NbScSi(100) in P4/nmm, tetragonal (9.6 Å thick) was studied in DFT (PBEsol), where its surface energy γ equals 2.16 J m-2.
Potassium substituting for barium in double perovskite ReCdBa2O6 (on 1 of 8 sublattice sites) was studied in GAM, where its near-Fermi-level density of states (DOS, window half-width ≈ 0.4 eV) equals 0.413 states/eV per atom, its spin polarisation near the Fermi level equals 59.00 %, its total spin magnetic moment of the cell equals 2.995 μ_B and its largest atomic spin magnetic moment equals 0.562 μ_B.
Within r2SCAN+rVV10, PdCo4Fe5(110) in P4/m, tetragonal (9.0 Å thick) is found to have a near-Fermi-level density of states (DOS, window half-width ≈ 0.2 eV) of 0.519 states/eV per atom, a spin polarisation near the Fermi level of -47.02 % and a largest atomic spin magnetic moment of 3.324 μ_B.
Within DFT-LDA, a neutral vacancy on the molybdenum sublattice in Mo4VGe3 in C2/c, monoclinic (pure-element reservoirs, 32-atom supercell) (remark: doubtful: it includes the strain energy of another functional's geometry) is found to have an E_f of 1.52 eV.
Within DFT (PBEsol), SnInPd2Sr in P4/nmm, tetragonal is found to have a cell parameter a of 4.606 angstrom, a c-axis lattice parameter of 10.74 angstrom, a density of 7.785 g/cm^3, a mean NN distance of 2.814 angstrom and a shortest nearest-neighbor distance of 2.618 angstrom.
Al3Ga5Se4S4 in P3m1, trigonal was studied in GW (G0W0@r2SCAN), where its theoretical widest gap in the density of states around EF equals 1.927 eV and its theoretical ε(lowest unoccupied) − ε(highest occupied) equals 1.927 eV.
ZnRhSr2(11-20) in R3m, rhombohedral (8.6 Å thick) was studied in r2SCAN meta-GGA, where its theoretical band-gap energy equals 0.00 eV.
VBaN3(100) in Cmcm, orthorhombic (6.4 Å thick) was studied in MS0, where its near-Fermi-level density of states (DOS, window half-width ≈ 0.2 eV) equals 0.124 states/eV per atom, its spin polarisation near the Fermi level equals 32.03 % and its largest atomic spin magnetic moment equals 0.975 μ_B.
Within r2SCAN meta-GGA, RuCoYGe2(100) in I-4m2, tetragonal (8.1 Å thick) is found to have a near-Fermi-level density of states (DOS, window half-width ≈ 0.2 eV) of 0.683 states/eV per atom.
Within r2SCAN meta-GGA, ZnMn2V in P4/mmm, tetragonal (remark: doubtful) is found to have a near-Fermi-level density of states (DOS, window half-width ≈ 0.2 eV) of 0.462 states/eV per atom, an average vF of 4.547 10⁵ m/s, a spin polarisation near the Fermi level of 3.30 %, a polycrystalline shear modulus in the Voigt-Reuss-Hill approximation of 69.26 GPa, a Young's modulus (Voigt–Reuss–Hill average) of 162.2 GPa and a C11 of 147.8 GPa.
Sn2CaSrO6 in Pmn21, orthorhombic was studied in DD-r2SCANH, where its theoretical widest gap in the density of states around EF equals 5.086 eV and its theoretical ε(lowest unoccupied) − ε(highest occupied) equals 5.086 eV.
Within AK13, a neutral aluminum antisite on the indium site in Al3InP4 in Pc, monoclinic (supercell of 32 atoms) is found to have a theoretical widest gap in the density of states around EF of 2.870 eV and a theoretical ε(lowest unoccupied) − ε(highest occupied) of 2.870 eV.